crystal	space group	theory	remark	result
InCdPSe	R3m, #160	HSE06+SOC	-	ni(900 K) 5.5e+15 cm^-3
Cd₂BiAg₃O₆	C2/m, #12	r²SCAN+SOC	The undoped crystal's own electrons and holes change the coefficient by 10 μV/K or more up to 10²¹ per cm³ at 300 K, up to 10²¹ at 600 K and up to 10²¹ at 900 K, and the second set's often at heavier doping and lower temperature too. Those values, of which some even have their sign reversed, hang on the overlap, and on giving electrons and holes the same relaxation time. r2SCAN can close a real gap. HSE06 gives these bands a gap of 0.76 eV	ni(300 K) 4.8e+19 cm^-3; ni(600 K) 9.6e+19 cm^-3; ni(900 K) 1.6e+20 cm^-3
PbCdCa	P6̄2m, #189	r²SCAN+SOC	The undoped crystal's own electrons and holes change the coefficient by 10 μV/K or more up to 10²⁰ per cm³ at 300 K, up to 10²¹ at 600 K and up to 10²¹ at 900 K, and the second set's often at heavier doping and lower temperature too. Those values, of which some even have their sign reversed, hang on the overlap, and on giving electrons and holes the same relaxation time. r2SCAN can close a real gap. HSE06 gives these bands no gap	ni(300 K) 5.9e+20 cm^-3; ni(600 K) 6.1e+20 cm^-3; ni(900 K) 6.4e+20 cm^-3
Cd₃HgO₄	Pmn2₁, #31	HSE06+SOC	-	ni(300 K) 1.3e+14 cm^-3; ni(600 K) 1e+17 cm^-3; ni(900 K) 1.3e+18 cm^-3
AuYBaTeSe₂	Cmcm, #63	HSE06+SOC	-	ni(900 K) 1.3e+16 cm^-3
Pt₂TlSe₃	P3̄m1, #164	r²SCAN+SOC	The undoped crystal's own electrons and holes change the coefficient by 10 μV/K or more up to 10¹⁸ per cm³ at 600 K and up to 10¹⁹ at 900 K, and the second set's often at heavier doping and lower temperature too. Those values hang on the gap, and on giving electrons and holes the same relaxation time. r2SCAN usually makes a gap too narrow. HSE06 gives these bands a gap of 0.92 eV	ni(600 K) 1.8e+17 cm^-3; ni(900 K) 3.8e+18 cm^-3
Zr2Be17	R-3m	r²SCAN+SOC	The undoped crystal's own electrons and holes change the coefficient by 10 μV/K or more up to 10²¹ per cm³ at 300 K, up to 10²¹ at 600 K and up to 10²¹ at 900 K, and the second set's often at heavier doping and lower temperature too. Those values hang on the overlap, and on giving electrons and holes the same relaxation time	ni(300 K) 2e+21 cm^-3; ni(600 K) 2.1e+21 cm^-3; ni(900 K) 2.2e+21 cm^-3
ScLiS₂	R3̄m, #166	r²SCAN+SOC	-	ni(900 K) 2.3e+15 cm^-3